## alpha-quartz-type gallium arsenate
DFT (r2SCAN) results
remark: without LO-TO splitting
top optical phonon: 958 cm⁻¹